Calculated properties

Compound  Case  Theory  Remark  Result
Si(SiH3)(OH)2-H + CH3COOOH reaction (Si-H oxidation in water, cluster model of Si)  3 further explicit waters, etchant at 1 mol/L, multistep oxidation  ωB97M-V/SMD//B3LYP-D4  this method missed its lab check  log10 k (Eyring, per bond, k in s⁻¹, 25 °C, 1 M etchant) -4.7; decimal logarithm of the second-order Eyring rate coefficient per bond in dm³ mol⁻¹ s⁻¹ at 25 °C and infinite dilution -4.7
oxidation of the Ge-Ge bond in the Ge(GeH3)2(OH)-GeH3 cluster (a model for germanium) by H2O2 in the presence of HCl in aqueous medium  3 further explicit waters, etchant at 1 mol/L, its parts already together, one-step oxidation  LC-ωPBE-D3(BJ)/SMD//B3LYP-D4  this method missed its lab check; the change with temperature is unreliable; ωB97M-V's barriers for Ge and SiGe are far above those from measured etch rates  log10(k_Eyring/s⁻¹) per bond at 80 °C with 1 mol/L pre-associated etchant -10.0
breaking of the Si-O bond in a cluster model of SiO2, Si(OH)3-OSi(OH)3, on reaction with H3PO4 in the aqueous phase  1 further explicit water, etchant at 1 mol/L, associative path  LC-ωPBE-D3(BJ)/SMD//B3LYP-D4  this method missed its lab check; the change with temperature is unreliable  log10 k (Eyring, per bond, k in s⁻¹, 80 °C, 1 M etchant) 0.7; log10 k (Eyring, per bond, k in s⁻¹, 160 °C, 1 M etchant) 0.9
aqueous cleavage of the Si-O bond of Si-OH at a bridgehead of the cage Si(OSiH2O)3SiH (a cluster model of SiO2) by water (helped by H3PO4)  3 further explicit waters, etchant at 1 mol/L, associative path  r2SCAN-D4/SMD//B3LYP-D4  this method missed its lab check; the change with temperature is unreliable  log10 k (Eyring, per bond, k in s⁻¹, 80 °C, 1 M etchant) 1.3; log10 k (Eyring, per bond, k in s⁻¹, 160 °C, 1 M etchant) 1.3
Si-O bond hydrolysis of SiF3-OH with H3PO4 assistance in aqueous medium  3 further explicit waters, etchant at 1 mol/L, associative path  LC-ωPBE-D3(BJ)/SMD//B3LYP-D4  this method missed its lab check; the change with temperature is unreliable  log10 k (Eyring, per bond, k in s⁻¹, 80 °C, 1 M etchant) 5.1; log10 k (Eyring, per bond, k in s⁻¹, 160 °C, 1 M etchant) 4.6
aqueous oxidation of the Si-H bond of SiH(CH3)2-H (a cluster model of hydrogen-rich SiC or SiCO) by peracetic acid  3 further explicit waters, etchant at 1 mol/L, one-step oxidation  PBE0-D3(BJ)/SMD//B3LYP-D4  this method missed its lab check; the change with temperature is unreliable; B3LYP-D4 and ωB97M-V disagree, so the saddle may be misplaced  log10 k (Eyring, per bond, k in s⁻¹, 80 °C, 1 M etchant) -4.2
the aqueous cleavage of the Si-O bond of Si(OSiH3)F2-OSiH3 (a cluster model of SiO2) by OH⁻  2 further explicit waters, etchant at 1 mol/L, associative path  ωB97M-V/C-PCM//B3LYP-D4  this method missed its lab check; the change with temperature is unreliable  log10 k (Eyring, per bond, k in s⁻¹, 80 °C, 1 M etchant) 3.9
the aqueous cleavage of the Si-N bond of SiF2-NH in the ring SiF2NH(SiH2NH) (a cluster model of silicon nitride) by F⁻  3 further explicit waters, etchant at 1 mol/L, associative path  r2SCAN-D4/SMD//B3LYP-D4  this method missed its lab check; the change with temperature is unreliable; ωB97M-V's Si-N barriers are far below those from measured etch rates  log10 k (Eyring, per bond, k in s⁻¹, 80 °C, 1 M etchant) 7.4
cleavage of the Si-N bond in Si(OH)3-NHSi(OH)3 (Si3N4 cluster model) by aqueous F⁻ in the presence of NH4⁺  3 further explicit waters, etchant at 1 mol/L, its parts already together, associative path  LC-ωPBE-D3(BJ)/SMD//B3LYP-D4  this method missed its lab check; the change with temperature is unreliable; ωB97M-V's Si-N barriers are far below those from measured etch rates  log10(k_Eyring/s⁻¹) per bond at 80 °C with 1 mol/L pre-associated etchant 5.2
Ge-Ge bond oxidation by aqueous Br2 in wet etching of germanium (modeled as a GeH2(GeH3)-GeH3 cluster)  3 further explicit waters, etchant at 1 mol/L, one-step oxidation  LC-ωPBE-D3(BJ)/SMD//B3LYP-D4  this method missed its lab check; the change with temperature is unreliable; ωB97M-V's barriers for Ge and SiGe are far above those from measured etch rates  log10 k (Eyring, per bond, k in s⁻¹, 80 °C, 1 M etchant) -6.1
the aqueous cleavage of the Si-O bond of Si(OH)2F-OSiH3 (a cluster model of SiO2) by H3PO4  4 further explicit waters, etchant at 1 mol/L, associative path  LC-ωPBE-D3(BJ)/SMD//B3LYP-D4  this method missed its lab check; the change with temperature is unreliable  log10 k (Eyring, per bond, k in s⁻¹, 80 °C, 1 M etchant) 2.0; log10 k (Eyring, per bond, k in s⁻¹, 160 °C, 1 M etchant) 2.1
breaking of the Mo-O bond in a cluster model of MoO3, MoO2(OH)-OMoO2OH, on reaction with H2SO4 in the aqueous phase  3 further explicit waters, etchant at 1 mol/L, its parts already together, a path on which the metal first binds the new group  LC-ωPBE-D3(BJ)/SMD//B3LYP-D4  this method missed its lab check; the change with temperature is unreliable; the metal has fewer neighbors than in many solids, so may react far more easily than its film; the metal may hold too few waters; ωB97M-V's barriers on metals are below measured ones; forms with a further bridge, which can be much lower, were left out  log10(k_Eyring/s⁻¹) per bond at 80 °C with 1 mol/L pre-associated etchant 6.2; log10(k_Eyring/s⁻¹) per bond at 160 °C with 1 mol/L pre-associated etchant 5.4
the aqueous cleavage of the Si-O bond of Si(NH2)(OH)2-OSiH3 (a cluster model of silicon oxynitride) by water (helped by H3PO4)  3 further explicit waters, etchant at 1 mol/L, associative path  LC-ωPBE-D3(BJ)/SMD//B3LYP-D4  this method missed its lab check; the change with temperature is unreliable; probably overstates the barrier, as another protonated group would leave first; rough, as its top isn't a saddle  log10 k (Eyring, per bond, k in s⁻¹, 80 °C, 1 M etchant) 4.3; log10 k (Eyring, per bond, k in s⁻¹, 160 °C, 1 M etchant) 5.8
the aqueous cleavage of the Mo-O bond of MoO2(OH)-OMoO2OH (a cluster model of MoO3) by OH⁻  2 further explicit waters, etchant at 1 mol/L, hydrolysis  r2SCAN-D4/SMD//B3LYP-D4  this method missed its lab check; the change with temperature is unreliable; the metal has fewer neighbors than in many solids, so may react far more easily than its film; the metal may hold too few waters; ωB97M-V's barriers on metals are below measured ones; forms with a further bridge, which can be much lower, were left out  log10 k (Eyring, per bond, k in s⁻¹, 80 °C, 1 M etchant) 7.8
splitting of the silicon–hydrogen bond of SiH(SiH3)2–H (a cluster mimicking silicon) by HF dissolved in water  4 further explicit waters, etchant at 1 mol/L, associative path  LC-ωPBE-D3(BJ)/SMD//B3LYP-D4  this method missed its lab check; the change with temperature is unreliable  log10 k (Eyring, per bond, k in s⁻¹, 80 °C, 1 M etchant) -1.8
scission of the Si-O bond of Si(CH2Cl)(CH3)2-OSiH3 by water with the help of H3PO4 in aqueous medium, with Si(CH2Cl)(CH3)2-OSiH3 a cluster model of a silylated oxide or low-k film  3 further explicit waters, etchant at 1 mol/L, direct path with no adduct  ωB97M-V/C-PCM//B3LYP-D4  this method missed its lab check; the change with temperature is unreliable  log10 k (Eyring, per bond, k in s⁻¹, 80 °C, 1 M etchant) -6.3; log10 k (Eyring, per bond, k in s⁻¹, 160 °C, 1 M etchant) -4.5
aqueous-phase reaction in which HO2⁻ oxidizes the Ge-Ge bond of the germanium model cluster GeH2(GeH3)-GeH3  2 further explicit waters, etchant at 1 mol/L, one-step oxidation  LC-ωPBE-D3(BJ)/SMD//B3LYP-D4  this method missed its lab check; the change with temperature is unreliable; ωB97M-V's barriers for Ge and SiGe are far above those from measured etch rates  log10 k (Eyring, per bond, k in s⁻¹, 80 °C, 1 M etchant) -10.9
hydrated HF and H3O⁺ cleaving the Ge-Ge bond of GeH(OH)2-GeH3, a cluster model of Ge  3 further explicit waters, etchant at 1 mol/L, its parts already together, associative path  r2SCAN-D4/SMD//B3LYP-D4  this method missed its lab check; the change with temperature is unreliable; ωB97M-V's barriers for Ge and SiGe are far above those from measured etch rates  log10(k_Eyring/s⁻¹) per bond at 80 °C with 1 mol/L pre-associated etchant -11.4
breaking of the Si-Ge bond in a cluster model of SiGe, Si(OH)2F-GeH3, on reaction with HF in the aqueous phase  3 further explicit waters, etchant at 1 mol/L, associative path  PBE0-D3(BJ)/SMD//B3LYP-D4  this method missed its lab check; the change with temperature is unreliable; ωB97M-V's barriers for Ge and SiGe are far above those from measured etch rates  log10 k (Eyring, per bond, k in s⁻¹, 80 °C, 1 M etchant) 2.2
the aqueous cleavage of the Si-N bond of SiF2-NH in the ring SiF2NH(SiH2NH)3 (a cluster model of silicon nitride) by HF2⁻  3 further explicit waters, etchant at 1 mol/L, associative path  r2SCAN-D4/SMD//B3LYP-D4  this method missed its lab check; the change with temperature is unreliable; ωB97M-V's Si-N barriers are far below those from measured etch rates  log10 k (Eyring, per bond, k in s⁻¹, 80 °C, 1 M etchant) 7.1
the aqueous cleavage of the In-P bond of In(OH)2(H2O)-PH2 (a cluster model of InP) by H2SO4  3 further explicit waters, etchant at 1 mol/L, its parts already together, a path on which the metal first binds the new group  PBE0-D3(BJ)/SMD//B3LYP-D4  this method missed its lab check; the change with temperature is unreliable; the metal has fewer neighbors than in many solids, so may react far more easily than its film; the metal may hold too few waters; ωB97M-V's barriers on metals are below measured ones  log10(k_Eyring/s⁻¹) per bond at 80 °C with 1 mol/L pre-associated etchant 1.9
the aqueous cleavage of the Si-As bond of SiH2(OH)-AsH2 (a cluster model of arsenic-doped silicon) by water (helped by H3PO4)  3 further explicit waters, etchant at 1 mol/L, direct path with no adduct  r2SCAN-D4/SMD//B3LYP-D4  this method missed its lab check; the change with temperature is unreliable  log10 k (Eyring, per bond, k in s⁻¹, 80 °C, 1 M etchant) 1.6; log10 k (Eyring, per bond, k in s⁻¹, 160 °C, 1 M etchant) 2.0
the aqueous cleavage of the Ge-Ge bond of GeH2(OH)-GeH3 (a cluster model of germanium) by F⁻ with NH4⁺  3 further explicit waters, etchant at 1 mol/L, its parts already together, associative path  ωB97M-V/C-PCM//B3LYP-D4  this method missed its lab check; the change with temperature is unreliable; ωB97M-V's barriers for Ge and SiGe are far above those from measured etch rates  log10(k_Eyring/s⁻¹) per bond at 80 °C with 1 mol/L pre-associated etchant -6.2
oxidation of the Si-C bond of the cluster SiF3-CH2SiH3, modelling SiC or SiCO, by aqueous CH₃COOOH  3 further explicit waters, etchant at 1 mol/L, multistep oxidation  PBE0-D3(BJ)/SMD//B3LYP-D4  this method missed its lab check; the change with temperature is unreliable  log10 k (Eyring, per bond, k in s⁻¹, 80 °C, 1 M etchant) -5.7